First-principles data

We ran HISS on AlRhPdZn intermetallic [Imm2] and found that its calculated band gap is 0.00 eV.
When Ga8P7As [P3m1] is calculated with DFT-HSE06, the calculated band gap is 1.86 eV.